Computed values

compound	symmetry	case	theory	result
VTi3HfN5	Cm	-	r2SCAN meta-GGA	unit-cell edge length a 10.01 Å; unit cell dimension b 3.034 Å; cell length c 7.430 Å
NiCu	-	(001) film, about 12 Å thick, with Ag for the outermost Cu	DFT-LDA	DOS near EF (about ±0.2 eV) 1.435 states/eV per atom; spin polarization ratio near the Fermi energy -37.26 %; largest atomic spin magnetic moment 0.326 Bohr magnetons
Sn2Ge4SeTe5	P3m1	Bi_Sn (3-fold site), 1 in 6	PET-OMAD-S (machine-learned potential)	substitutional energy 0.35 eV
Sn2Pd4ScMg	R-3m	-	r2SCAN meta-GGA	unit-cell edge length a 4.592 Å; cell length c 22.51 Å